Simulation summary

HfAuCuZn (F-43m), (110) surface, 6.7 Å film by LDA → WF 4.21 eV
MnCu3Al4 (P4/mmm), (110) surface, 8.2 Å film by HSE06 → net spin moment 0.44 μB/atom
SiC (R3m, no. 160), 2D slab, thickness of 3 layers by rVV10 → average electron effective mass 0.44 m₀
ordered HfS0.5Se1.25Te0.25 (Pm, no. 6), antimony incorporated on the selenium sublattice (site 4 of 5), 1 out of 20 by SevenNet-0+D3(BJ) (machine-learned potential) → ΔE_sub 2.01 eV
NiSnF6 (R-3) by r2SCAN+rVV10 → largest local magnetic moment (spin contribution) 1.770 Bohr magnetons
PbZn2CdSSe3 (Pmm2, no. 25) by SCAN+rVV10 → formation energy from the elements -0.59 eV per atom
ordered InP0.5As0.5 (P-6m2, no. 187), (11-20) surface, 5.8 Å thick by r2SCAN (remark: doubtful) → density of states N(E) averaged over approximately EF ± 0.2 eV 0.416 states/eV per atom
A-site-ordered perovskite CaPd3V4O12, molybdenum incorporated on the vanadium sublattice, 1 out of 8 by WC (remark: doubtful: it includes the strain energy of another functional's geometry) → ΔE_sub 1.61 eV
ordered InTe0.375Se0.5S0.125 (Pm, no. 6), neutral interstitial oxygen atom, 32-atom simulation cell, with respect to the elemental phases by rVV10 → E_form -1.79 eV
CoAg2Cu3 (P-3m1, no. 164) by EAM (force field) (remark: without LO-TO splitting) → highest Γ-point phonon frequency 266 1/cm
KLiMgO2 (C2/m), (110) surface, 9.5 Å film by r2SCAN+D4 → specific surface energy 1.40 J/m²
MgZrO3 (R-3, no. 148) by MACE-MPA-0 (machine-learned potential) → volume per atom 12.1 Å^3/atom
CuAlSSe (Cc, no. 9) by PBEsol → formation energy from the elements -0.72 eV per atom
GaAl5As6 (P-4m2, no. 115), neutral antisite gallium on the aluminum sublattice (site 2 of 3), 48-atom supercell by mBJ → absorption edge at α = 10 μm⁻¹ 3.166 eV, reflectance at 589 nm 27.05 %, real part of the complex refractive index at 589 nm 3.167, imaginary refractive index (589 nm) 0.001, real part of the complex refractive index at 193 nm 1.361, imaginary refractive index (193 nm) 2.750
WMnFe4 (F-43m, no. 216) by PBEsol → density of states N(E) averaged over approximately EF ± 0.4 eV 1.125 states/eV per atom, spin polarization near the Fermi level -22.25 %, largest local magnetic moment (spin contribution) 2.967 Bohr magnetons
Ba2Zn2O2SeTe (P3m1, no. 156) by PBEsol → calculated band-gap energy 0.99 eV